Computed values

formula, space group, theory, modulus of elasticity in shear [GPa], Young's modulus (Y) [GPa]
HfTaPS, No. 44, DFT-r2SCAN, 115, 286
Hf₂CPo, No. 194, DFT-r2SCAN, 87, 215
K₂Ti₅O₁₁, No. 12, r2SCAN+U, 32, 81
Sc2B2N, R-3m, DFT-r2SCAN, 182, 418
Hf₂Ti₃GeO₁₂, No. 35, DFT-r2SCAN, 117, 300
Na2PbNiO4, C2/c, r2SCAN+U, 67, 168
NaCuO₂, No. 12, r2SCAN+rVV10, 40, 102
Ba₂LaZnTe₂, No. 164, DFT-r2SCAN, 17, 43